{"formula": "ScGe2TaO8", "sg": "I-4m2", "xc": "r²SCAN", "formation energy [eV/atom]": -2.58}
{"formula": "Ca3GeO5", "sg": "P-43m", "xc": "SevenNet-l3i5 (machine-learned potential)", "formation energy [eV/atom]": -2.56}
{"formula": "Zr2TiS3H3I3", "sg": "Cm", "xc": "RPA@r²SCAN", "formation energy [eV/atom]": -1.11}
{"formula": "LuRu2", "sg": "Fd-3m", "xc": "MS2", "remark": "doubtful: it includes the strain energy of another functional's geometry", "formation energy [eV/atom]": -0.28}
{"formula": "Ga2AlPBi2", "sg": "I-4m2", "xc": "r²SCAN", "formation energy [eV/atom]": -0.08}
{"formula": "BaCa2PAs", "sg": "P4mm", "xc": "HSE06", "formation energy [eV/atom]": -1.15}
{"formula": "Zr4AuGaN2", "sg": "P-6m2", "xc": "r²SCAN", "formation energy [eV/atom]": -1.24}
{"formula": "δ-Al3Ni2", "sg": "P-3m1", "xc": "optB88-vdW", "formation energy [eV/atom]": -0.65, "measured": "formation enthalpy -282.42 kJ/mol (298 K)"}